alpha-quartz SiO2 (P3221), interstitial Fe, charge +1, spin 3/2, about C2 symmetry, nucleus: O with 2 Si at 1.61 to 1.63 Å, 2.95 Å from the atom with the most spin, mean of 2 alike by hybrid DFT (HSE06) => isotropic ¹⁷O hyperfine coupling a 1.01 MHz, axial ¹⁷O hyperfine coupling b (A∥ = a + 2b) -0.44 MHz, quadrupole coupling eQVzz/h of ¹⁷O -5.42 MHz, field-gradient asymmetry η 0.33, net spin on the atom (in its Voronoi cell) 0.000 electrons, net p spin on the atom (in its PAW sphere) 0.001 electrons
monoclinic ZrO$_2$ (P2$_1$/c), O-O pair ($\mathrm{O_{i}}$–$\mathrm{O_{i}}$), charge +1, spin 1/2, about C1 symmetry, nucleus: O with 1 O at 1.45 Å and 3 Zr at 2.19 to 2.30 Å, part of the defect, 4.73 Å from the atom with the most spin by DD-PBE0 on HSE06 geometries => isotropic ¹⁷O hyperfine coupling a 0.07 MHz, axial ¹⁷O hyperfine coupling b (A∥ = a + 2b) -0.07 MHz, quadrupole coupling eQVzz/h of ¹⁷O -17.6 MHz, net spin on the atom (in its Voronoi cell) 0.000 electrons
alpha-Al2O3 (R-3c), Ge on Al's site next to interstitial H, charge +1, spin 1/2, about C1 symmetry, nucleus: O with 3 Al at 1.85 to 1.99 Å and 1 Ge at 1.93 Å, 1.93 Å from the atom with the most spin by hybrid DFT (HSE06) (remark: this charge is never the stable one) => isotropic ¹⁷O hyperfine coupling a -138 MHz, axial ¹⁷O hyperfine coupling b (A∥ = a + 2b) -20.2 MHz, net spin on the atom (in its Voronoi cell) 0.122 electrons, net s spin on the atom (in its PAW sphere) 0.015 electrons, net p spin on the atom (in its PAW sphere) 0.095 electrons
monoclinic HfO$_2$, W interstitial, charge -3, spin 1/2, about C1 symmetry, nucleus: O with 3 Hf at 2.05 to 2.09 Å, 3.0 Å from the atom with the most spin by DD-PBE0 on HSE06 geometries (remark: this charge is never the stable one) => isotropic ¹⁷O hyperfine coupling a -39.4 MHz, axial ¹⁷O hyperfine coupling b (A∥ = a + 2b) -8.14 MHz, quadrupole coupling eQVzz/h of ¹⁷O 0.93 MHz, net spin on the atom (in its Voronoi cell) 0.089 electrons
wurtzite ZnO (P6$_3$mc), Cu-on-Zn substitution, charge +1, spin 1, about C1 symmetry, nucleus: O with 1 Cu at 1.88 Å and 3 Zn at 2.00 to 2.05 Å, 1.88 Å from the atom with the most spin by hybrid DFT (HSE06) => isotropic ¹⁷O hyperfine coupling a -17.4 MHz, axial ¹⁷O hyperfine coupling b (A∥ = a + 2b) -14.1 MHz, quadrupole coupling eQVzz/h of ¹⁷O -3.40 MHz, field-gradient asymmetry η 0.17, net spin on the atom (in its Voronoi cell) 0.207 electrons, net s spin on the atom (in its PAW sphere) 0.006 electrons
InGaZnO$_4$ (P2/m), Al-F pair ($\mathrm{Al_{Ga}}$–$\mathrm{F_{i}}$), Ga and Zn ordered in rows, charge +2, spin 3/2, about C1 symmetry, nucleus: O with 1 Ga at 1.84 Å and 1 Al at 1.96 Å, 3.74 Å from the atom with the most spin by hybrid DFT (HSE06) => isotropic ¹⁷O hyperfine coupling a -16.8 MHz, axial ¹⁷O hyperfine coupling b (A∥ = a + 2b) -34.4 MHz, quadrupole coupling eQVzz/h of ¹⁷O -10.4 MHz, field-gradient asymmetry η 0.38, net spin on the atom (in its Voronoi cell) 0.656 electrons, net s spin on the atom (in its PAW sphere) 0.011 electrons